At the DFT-LDA level, Fe2Pt3 (space group R-3m) (magnetic moments reversed on every other (11-20) plane) (remark: doubtful) shows a D(E) averaged from about 0.4 eV below to about 0.4 eV above E_F of 1.236 states/eV per atom, a maximum local spin moment of 2.066 μB and an E − E_FM (reference started ferromagnetic) of -129.1 meV per Fe atom.

As measured, Si (Fd-3m) at ambient pressure has a hole mass of 0.54 m_e. According to GLLB-SC, open-framework silicon (Si24) (space group Cmcm) (at a pressure of 2 GPa) has a direction-averaged hole mass m_h (harmonic mean) of 0.316 m_0.

At the DFT (PBE) level, Zr2Ta3N5 (space group R-3m) shows an E_form of -1.22 eV/atom.

At the HSE06@PBE level, CdBe3Te4 (space group P-43m) shows a calculated minimum vertical band gap of 2.521 eV.

At the MACE-MPA-0 (machine-learned potential) level, Nb6CN2 (space group P-31m) (P-31m configuration, 33% heteroatomic pairs) shows an E_form of -0.75 eV/atom.

According to AM05, MgAg3 (space group Pm-3m) (with the lattice vectors of MgPd3) has a calculated bandgap of 0.00 eV.

At the MEAM (force field) level, MnFe3 (space group C2/m) (biaxially strained by +1% in the (001) plane) shows a V/N of 12.0 A^3/atom.

According to TPSS, AlSb (space group F-43m) (+1.6% biaxial strain in the (001) plane, other dimensions held) has an elastic strain energy of 5.281 meV per atom and a ⟨σ_∥⟩ (tension positive) of 1.746 GPa.